{"compound": "ordered Zr₀.₂₅Ti₀.₇₅Si₀.₇₅Ge₀.₂₅", "space_group": "#6", "method": "DFT-LDA", "remark": "doubtful: it includes the strain energy of another functional's geometry", "formation energy [eV/atom]": -0.8}
{"compound": "rock-salt lead(II) selenide", "space_group": "#225", "measured": "formation enthalpy -102.9 kJ/mol (298 K)", "method": "GGA-PBE", "formation energy [eV/atom]": -0.6}
{"compound": "TiCoLa₂O₆", "space_group": "#123", "method": "GGA-PBEsol", "formation energy [eV/atom]": -2.9}
{"compound": "BiFeP", "space_group": "#14", "method": "GGA-PBE", "formation energy [eV/atom]": -0.1}
{"compound": "lithium scandate", "space_group": "#62", "method": "SevenNet-0 (machine-learned potential)", "formation energy [eV/atom]": -3.0}
{"compound": "Sn₄TiS₉Se", "space_group": "#156", "method": "PBE+D3(BJ)", "formation energy [eV/atom]": -0.7}
{"compound": "ordered NiGa₀.₄Al₀.₆", "space_group": "#123", "method": "PET-OMat-S (machine-learned potential)", "formation energy [eV/atom]": -0.5}
{"compound": "ordered Sn₀.₅Ge₀.₅Te₂", "space_group": "#65", "method": "PBE+D3(BJ)", "remark": "doubtful: it includes the strain energy of another functional's geometry", "formation energy [eV/atom]": 0.2}
{"compound": "ordered PtS₀.₅Se₀.₂₅Te₁.₂₅", "space_group": "#156", "method": "rev-vdW-DF2", "formation energy [eV/atom]": -0.1}
{"compound": "magnesium aluminum oxide", "space_group": "#139", "measured": "MgAl2O4 (spinel, Fd-3m): formation enthalpy -2288 kJ/mol, or -3.3877 eV/atom (298 K)", "method": "SevenNet-l3i5 (machine-learned potential)", "formation energy [eV/atom]": -1.9}
{"compound": "ordered Ga₀.₅Al₀.₅", "space_group": "#221", "method": "PBE+D3(BJ)", "formation energy [eV/atom]": 0.1}
{"compound": "InGaPAs", "space_group": "Cm", "method": "r²SCAN", "formation energy [eV/atom]": -0.4}